- Si monovacancy in the vicinity of the Si0.75Ge0.25(110)/SiO2 interface with Si0.75Ge0.25 biaxially strained to the Si lattice parameter, distance into Si0.75Ge0.25 from interface 2: 0.8 Å, first coordination shell of 1 O and 3 Si: TASK (remark: one site in one model; shallow levels aren't counted; includes a wider rearrangement of the stack) stable charge across the gap of Si0.75Ge0.25 0.00 e
- B on Si's site with added H near the interface of pseudomorphic Si0.75Ge0.25 on Si(001), z = 0.7 Å into Si0.75Ge0.25, with z = 0 at interface 1: TASK (remark: one site in one model; shallow levels aren't counted) stable charge across the gap of Si0.75Ge0.25 0.00 e
- arsenic on the silicon site near the interface of HfO2/SiO2 on Si0.75Ge0.25(001) strained to silicon, 3.1 Å into the Si0.75Ge0.25 from interface 1, its upper (001) face against SiO2: DFT (r2SCAN) (remark: one site in one model; shallow levels aren't counted) stable charge across the gap of Si0.75Ge0.25 1 e